DFT results

DFT-HSE06 predicts that the Kᵢ-Al_Si associate in alpha-quartz SiO₂ in #154 (lowest-energy configuration for each charge state) (remark: depends on the cell's size; not checked against measurements) has a defect relaxation volume in charge state +1 at EF = E_VBM of 41.4 Å3 and a relaxation volume in charge state +1 with the Fermi level at the conduction band minimum of 58.3 Å3.
r2SCAN + Kubo-Greenwood on PBEsol geometries gives Cr randomly substituted for Ti in TiSi₂ in #70 (9% of Ti sites, equivalent to 2.9 per 100 total lattice sites, no thermal vibrations, isotropic average) a residual (zero-temperature) resistivity of 28.2 μΩ·cm and a residual resistivity per unit defect concentration of 9.9 μΩ cm per % of sites.